DFT results

r2SCAN on a learned potential's paths gives migration of the O vacancy in orthorhombic ScLaO$_{3}$ (space group Pnma) (ion charge: -2, path: the easiest that leads in all three directions) a 3D migration barrier of 0.57 eV.
r2SCAN on a learned potential's paths gives migration of the Ba vacancy in barium gold phosphide BaAu$_{2}$P$_{4}$ (space group Fddd) (ion charge: 2, path: the easiest that leads in all three directions) a 3D migration barrier of 3.05 eV.
r2SCAN on a learned potential's paths gives La migration by the vacancy mechanism in La4C5 (space group Pbam) (path: the easiest that leads in all three directions) a 3D migration barrier of 1.49 eV.
r2SCAN on a learned potential's paths predicts that Gd migration by the vacancy mechanism in GdAgSi (space group P-62m) (path: the easiest that leads in all three directions) has a 3D migration barrier of 3.18 eV.
r2SCAN+rVV10 on a learned potential's paths predicts that K migration by the interstitial mechanism in K2AuSb (space group Cmcm) (charge: 1, path: the easiest that leads in all three directions) has a 3D migration barrier of 0.43 eV.
r2SCAN on a learned potential's paths gives Ag interstitial migration in silver bismuth tungsten oxide AgBiW$_{2}$O$_{8}$ (space group C2/m) (ion charge: 1, path: the easiest that leads in all three directions) a 3D migration barrier of 2.01 eV.
r2SCAN on a learned potential's paths gives Pb interstitial migration in lead zirconium titanium oxide Pb$_{4}$ZrTi$_{3}$O$_{12}$ (space group I4mm) (ion charge: 2, path: the easiest that leads in all three directions) a 3D migration barrier of 0.75 eV.
r2SCAN+U on a learned potential's paths gives migration of the O vacancy in perovskite NiGdO$_{3}$ (space group Pnma) (path: the easiest that leads in all three directions) a 3D migration barrier of 0.93 eV.
r2SCAN on a learned potential's paths gives migration of the O vacancy in calcium tin oxide CaSnO$_{3}$ (space group Pnma) (ion charge: -2, path: the easiest that leads in all three directions) a 3D migration barrier of 0.75 eV.
r2SCAN+rVV10 on a learned potential's paths gives migration of the S vacancy in InSbS$_{3}$ (space group Pnma) (ion charge: -2, path: the easiest that leads in all three directions) a 3D migration barrier of 1.08 eV.
r2SCAN on a learned potential's paths predicts that migration of the Si vacancy in Ti$_{4}$GeSi$_{7}$ (space group I2$_{1}$2$_{1}$2$_{1}$) (path: the easiest that leads in all three directions) has a 3D migration barrier of 0.72 eV.
r2SCAN on a learned potential's paths predicts that migration of the Al vacancy in aluminum tantalum oxide AlTaO$_{4}$ (space group Pbcn) (ion charge: 3, path: the easiest that leads in all three directions) has a 3D migration barrier of 5.12 eV.